Computed values

rev-vdW-DF2 predicts that the band of the antisymmetric Hf-Cl stretch of Cl bonded to Hf (one mode per cell) at the reacting site after the step O-H* + HfCl4 → O-HfCl3* + HCl on OH-terminated α-Al2O3(0001) with 15.3 bridging OH nm⁻² (cell covering 1.4 square nanometres) (remark: the product may have lower forms) has a ⟨d⟩ of the stretching bonds of 2.415 Å.

harmonic transition-state theory on rev-vdW-DF2 predicts that the reaction AlH2(iPr-amd)* → AlH(iPr-amd)* + H* on Cu(111) (iPr-amd: N,N'-diisopropylacetamidinate) (remark: this method missed its lab check on barriers) has a log10 k_fwd (s⁻¹) at 200 °C of 13.0, a log10 k_fwd (s⁻¹) at 300 °C of 13.1, a log10 k_fwd (s⁻¹) at 400 °C of 13.1, a base-10 logarithm of the per-site reverse rate constant in s⁻¹ at 300 °C and unit coverages of 10.6 and a log10 of the probability of reaction per surface impingement from the gas at 300 °C of 0.0.

ωB97X-D3(BJ) gives gaseous PdI2 (name: palladium diiodide) a vibrational zero-point energy of 0.035 eV.

HSE06 (relaxed in HSE06) + transition-state theory with r2SCAN prefactors gives a-In2O3 with interstitial H (simulation cell of 180 atoms, sample ID 6) (remark: a learned potential made the glass; the activation energy is too high, to judge by measurements) an E_a of defect diffusion in charge state +1, 100–400 °C of 1.32 eV and a log10 of the pre-exponential factor of the diffusion coefficient in cm²/s, q = +1, from 100 to 400 °C of -1.5.

r2SCAN meta-GGA predicts that antipolar orthorhombic (Pbca) Hf0.5Zr0.5O2 with Ca on 3.12% of the cation sites and compensating vacancies on 1.56% of the O sites (clamped to the polar phase's (111) plane at 0% biaxial strain, in its own lowest orientation, one quasi-random Zr16Hf15CaO63 cell) (remark: not checked against measurements) has a shortest edge length of the pseudo-cubic unit cell of 5.043 Å, an intermediate edge length of the pseudocubic cell of 5.102 Å and a largest of the three pseudocubic cell lengths of 5.264 Å.

rev-vdW-DF2 gives the Mo2N(001) slab (β phase, Mo/N termination) with MoNCl3 adsorbed a total net Bader charge summed over the adsorbate atoms of -1.42 e, an adsorption-induced work function change at a coverage of one adsorbate per 1.08 nm² of 0.55 eV and a highest-frequency harmonic mode of the adsorbate of 825 1/cm.

ωB97X-D3(BJ) gives the gas-phase protolysis Ru(EtCp)2 + N2H4 → Ru(NH2NH)(EtCp) + EtCpH (EtCpH: 1-ethylcyclopentadiene) a length of the reacting Ru–C bond in the first reactant of 2.16 Å, a Mayer bond order of the first reactant's reacting ruthenium–carbon bond of 2.42, a Hirshfeld atomic charge on ruthenium in reactant 1 of 0.30 e, a d(H–N) of the reacting bond in the second reactant of 1.02 Å and a H–N Mayer bond order in the second reactant (reacting bond) of 0.99.

r2SCAN-D4//ωB97X-D3(BJ) gives the gas-phase dissociative ionization e⁻ + GeF4(py) → GeF3(py) + F⁺ + 2 e⁻ (py: pyridine) (remark: not checked against measurements) a thermodynamic threshold energy at 0 K of 22.83 eV.